DFT results

Calculations on LaPtSiN (space group P4/nmm) with PET-OMat-S (machine-learned potential) (remark: without LO-TO splitting) yield a highest optical phonon frequency at Γ of 779 1/cm.
With mBEEF, we obtain for TiSnS2Te2 (space group P3m1) an electronic DOS in a window of about ±0.2 eV centered on the Fermi energy of 0.277 states/eV per atom.
Calculations on CaGe4O9 (space group C2) with DFT-r2SCAN yield a formation enthalpy of -2.1 eV per atom.
Calculations on PdMoTa4 (space group P4/mmm) with DFT-r2SCAN yield a formation enthalpy of -0.1 eV per atom.
With DFT-PBEsol, we obtain for ZrSnBr6 (space group R-3) a cell volume per atom of 31 A^3/atom.
With DFT-PBEsol, we obtain for Zr2MgAl (space group Pmmm) an electronic DOS in a window of about ±0.2 eV centered on the Fermi energy of 0.813 states/eV per atom, a Fermi-surface average of vF of 3.171 10⁵ m/s, a G_VRH of 40.47 GPa, a modulus of elasticity (Hill average) of 105.4 GPa, a direction-averaged Drude plasma frequency of 3.838 eV and an orientationally averaged ρλ figure of merit of 13.22 10⁻¹⁶ Ω m².
With DFT-r2SCAN, we obtain for Cd5S3Te2 (space group I-4m2) (-0.75% uniaxial strain along [001]) a strain energy per atom of 0.109 meV/atom and a uniaxial normal stress (compression negative) of -0.157 GPa.
Calculations on Fr6H2BrCl3 (space group Cm) (-1.5% biaxial strain in the (100) plane) with DFT-PBEsol yield a lowest q = 0 optical phonon frequency ν_opt (minus sign if imaginary) of 21.19 1/cm, a mean high-frequency relative permittivity of 2.926 and a n∞ (orientational average) of 1.711.
Calculations on Ru5NbSi4 (space group P4/mmm) with WC yield a cell volume per atom of 13 A^3/atom.
With r2SCAN+D3(BJ), we obtain for Al2Se5 (space group C2/m) (-3% uniaxial strain along [010]) a longest Se bond length in the first coordination shell of 2.653 Å and a mean transverse normal strain of 0.760 %.
With DFT-PBEsol, we obtain for PbBaSO6 (space group P312) (remark: doubtful) a directionally averaged hole effective mass (harmonic mean) of 4.159 mₑ.
Calculations on Pb2Ni2BaO7 (space group I4/mmm) with DFT-r2SCAN (remark: not the ground state) yield a ρ of 8.093 g/cc, an avg. NN distance rNN of 2.196 Å, a cell parameter a of 4.298 Å, a lattice constant c of 17.35 Å and a mean Pb-site bond distance (CN = 6) of 2.142 Å.